1. ZrLa2CaO6 in R3, point defect Ce_La (site 2 of 2), 1 in 6: DFT-PBEsol substitution energy E_sub 0.67 eV
2. Al2Ga2NP3(11-20) surface in P3m1, 3.7 Å film: HSE12 computed smallest direct gap 3.591 eV
3. CaRuRhC2 in I-4m2, Ag substituting for Ru, 1 in 5: DFT-HSE06 substitution energy E_sub 2.88 eV
4. Hg3Cs2Ge2S8 in P-1, neutral point defect H_i, 30-atom cell: DFT-HSE06 computed widest DOS gap near the Fermi level EF 2.552 eV, computed energy separation between the highest filled and lowest empty states 0.000 eV